- a shorted capacitor of polar (Pca21) HfO2 (001) between W(110) electrodes, 8 cation planes thick, bcc W strained to fit the film, abrupt single-domain model, polarization counted from cubic fluorite, with 1 O added for each outermost cation at its top interface, polarized toward the top interface, planes counted from the interface that the polarization points away from: r2SCAN+rVV10 (remark: not checked against measurements) Fermi-level density of states of cation layer 7 0.0026 per eV per cation, Fermi-level density of states of cation layer 8 0.058 per eV per cation
- zero-bias MIM junction of FE ZrO2(001) (Pca2_1) with W(110) on both sides, 8 cation planes thick, bcc W strained to fit the film, abrupt single-domain model, polarization counted from cubic fluorite, with 1/2 N added for each outermost cation at its top interface, polarized away from the top interface, planes counted from the interface that the polarization points away from: r2SCAN+rVV10 (remark: not checked against measurements) Fermi-level density of states of cation layer 7 0.0074 per eV per cation, Fermi-level density of states of cation layer 8 0.19 per eV per cation
- short-circuited ZrB2(0001)/HfO2(001)/ZrB2(0001) capacitor with a polar Pca2_1 film and Zr-terminated electrodes, film thickness 8 cation planes, AlB2-type ZrB2 electrodes strained to the film, sharp interfaces, single domain, cubic fluorite reference for P, plane index increasing in the direction of P: r2SCAN+rVV10 (remark: not checked against measurements) Fermi-level density of states of cation layer 7 0.032 per eV per cation, Fermi-level density of states of cation layer 8 0.23 per eV per cation
- Pca2_1 Hf0.5Zr0.5O2(001) ferroelectric capacitor with RuAl(110) top and bottom electrodes in short circuit, 8 cation planes thick, ordered alloy, CsCl-type RuAl strained to fit the film, abrupt single-domain model, polarization counted from cubic fluorite, with 1/2 O added for each outermost cation at its top interface, polarized toward the top interface, planes counted from the interface that the polarization points away from: r2SCAN+rVV10 (remark: not checked against measurements) Fermi-level density of states of cation layer 7 0.0035 per eV per cation, Fermi-level density of states of cation layer 8 0.063 per eV per cation
- wurtzite Al0.67Sc0.33N(0001) capacitor with short-circuited Mo(110) electrodes, 8 cation planes thick, ordered alloy with zigzag chains of the rarer cation, bcc Mo strained to fit the film, abrupt single-domain model, with 1/3 N removed for each outermost cation at its top interface, polarized away from the top interface, planes counted from the interface that the polarization points away from: r2SCAN+rVV10 (remark: not checked against measurements) Fermi-level density of states of cation layer 7 0.011 per eV per cation, Fermi-level density of states of cation layer 8 0.052 per eV per cation
- (001)-oriented ferroelectric PbTiO3 film (P4mm) sandwiched between short-circuited cobalt-terminated CoAl(001) electrodes, 16 cation planes thick, ending in TiO2 below and PbO above, CsCl-type CoAl strained to fit the film, abrupt single-domain model, polarized away from the top interface, planes counted from the interface that the polarization points away from: r2SCAN+rVV10 (remark: not checked against measurements) Fermi-level density of states of cation layer 7 6e-05 per eV per cation, Fermi-level density of states of cation layer 8 0.0011 per eV per cation, Fermi-level density of states of cation layer 9 0.00039 per eV per cation, Fermi-level density of states of cation layer 10 0.034 per eV per cation, Fermi-level density of states of cation layer 11 0.0018 per eV per cation, Fermi-level density of states of cation layer 12 0.20 per eV per cation
- wurtzite Zn0.67Mg0.33O(0001) capacitor with N-terminated WN(0001) electrodes under short-circuit boundary conditions, 8 cation planes thick, ordered alloy with zigzag chains of the rarer cation, NiAs-type WN strained to fit the film, abrupt single-domain model, planes numbered from the interface P points away from: r2SCAN+rVV10 (remark: not checked against measurements; an electrode reconstructed) Fermi-level density of states of cation layer 7 0.015 per eV per cation, Fermi-level density of states of cation layer 8 0.025 per eV per cation
- short-circuited IrO2(100)/Hf0.5Zr0.5O2(001)/IrO2(100) capacitor with a polar Pca2_1 film and O-terminated electrodes, 8 cation planes thick, ordered alloy, rutile IrO2 strained to fit the film, abrupt single-domain model, polarization counted from cubic fluorite, with 1/2 O removed for each outermost cation at its top interface, polarized toward the top interface, planes counted from the interface that the polarization points away from: r2SCAN+rVV10 (remark: not checked against measurements; an electrode reconstructed; the film became distorted at an interface) Fermi-level density of states of cation layer 7 0.0025 per eV per cation, Fermi-level density of states of cation layer 8 0.048 per eV per cation
- wurtzite Al0.86B0.14N(0001) capacitor with short-circuited Mo(111) electrodes, 8 cation planes thick, ordered alloy with zigzag chains of the rarer cation, bcc Mo strained to fit the film, abrupt single-domain model, planes counted from the interface that the polarization points away from: r2SCAN+rVV10 (remark: not checked against measurements) Fermi-level density of states of cation layer 7 0.0051 per eV per cation, Fermi-level density of states of cation layer 8 0.037 per eV per cation
- shorted parallel-plate capacitor made of (0001)-oriented WZ Al0.67Sc0.33N and (111)-oriented, titanium-terminated TiN electrodes, 8 cation planes thick, ordered alloy with zigzag chains of the rarer cation, rock-salt TiN strained to fit the film, abrupt single-domain model, with 1/3 N removed and 1/3 O added for each outermost cation at its top interface, polarized away from the top interface, planes counted from the interface that the polarization points away from: r2SCAN+rVV10 (remark: not checked against measurements; the electrode is strained by up to 5.6%) Fermi-level density of states of cation layer 7 0.0063 per eV per cation, Fermi-level density of states of cation layer 8 0.020 per eV per cation
- wurtzite AlN(0001) capacitor with shorted WSi2(110) electrodes, 8 cation planes thick, tetragonal WSi2 strained to fit the film, abrupt single-domain model, polarized from bottom to top, with one N moved from the film's outermost layer into the electrode at the bottom interface, one per 75 Å², neutral cell, planes counted from the interface that the polarization points away from: r2SCAN+rVV10 (remark: not checked against measurements; an electrode reconstructed) Fermi-level density of states of cation layer 7 0.0046 per eV per cation, Fermi-level density of states of cation layer 8 0.013 per eV per cation
- wurtzite Al0.67Sc0.33N(0001) capacitor with short-circuited Pt(111) electrodes, 8 cation planes thick, ordered alloy with zigzag chains of the rarer cation, fcc Pt strained to fit the film, abrupt single-domain model, polarized from bottom to top, with one added N atom in the layer of cation plane 6 from the bottom, one per 55 Å², neutral cell, planes counted from the interface that the polarization points away from: r2SCAN+rVV10 (remark: not checked against measurements) Fermi-level density of states of cation layer 7 0.036 per eV per cation, Fermi-level density of states of cation layer 8 0.017 per eV per cation
- a shorted capacitor of polar (Pca21) Hf0.5Zr0.5O2 (001) between Hf(0001) electrodes, 8 cation planes thick, ordered alloy, hcp Hf strained to fit the film, abrupt single-domain model, polarization counted from cubic fluorite, polarized from bottom to top, with one O moved from the film's outermost layer into the electrode at the top interface, one per 79 Å², neutral cell, planes counted from the interface that the polarization points away from: r2SCAN+rVV10 (remark: not checked against measurements; the electrode is strained by up to 5.1%) Fermi-level density of states of cation layer 7 0.034 per eV per cation, Fermi-level density of states of cation layer 8 0.29 per eV per cation
- short-circuited TaN(111)/Hf0.5Zr0.5O2(001)/TaN(111) capacitor with a polar Pca2_1 film and Ta-terminated electrodes, 8 cation planes thick, ordered alloy, rock-salt TaN strained to fit the film, abrupt single-domain model, polarization counted from cubic fluorite, with 1/2 N added for each outermost cation at its top interface, polarized toward the top interface, planes counted from the interface that the polarization points away from: r2SCAN+rVV10 (remark: not checked against measurements; an electrode reconstructed; the film became distorted at an interface) Fermi-level density of states of cation layer 7 0.031 per eV per cation, Fermi-level density of states of cation layer 8 0.11 per eV per cation